First-principles data

Q: What does PBEsol give for WTi3Si4 [Pmm2] (-0.5% uniaxial strain along [001])?
A: The volume is 14 Å³ per atom.